First-principles data

Within transition-state theory on r2SCAN+rVV10 (no better than guessing on published processes), the initial uptake of (2,4-dimethylpentadienyl)(ethylcyclopentadienyl)ruthenium after the inhibitor 3-hexyne (100 Pa; a full layer wherever it stays) on bare Ru(0001) versus methylated amorphous SiO2 (a model of SiOCH), with 2.8 Si-CH3 and 1.4 OH per nm² (partial pressure of the precursor: 10 Pa) (remark: this method missed its lab check on sticking probabilities; first steps on ideal surfaces, not a film's selectivity; one patch of a glass that a learned potential made; the slab may have a lower form; this approach missed its lab check on selectivity; uptake on Ru(0001) is rough; uptake on SiOCH may be too low) is found to have a lg of the substrate-to-substrate uptake rate ratio, Ru(0001) divided by SiOCH, T = 250 °C of -7.2 and a lg of the substrate-to-substrate uptake rate ratio, Ru(0001) divided by SiOCH, T = 350 °C of -6.6.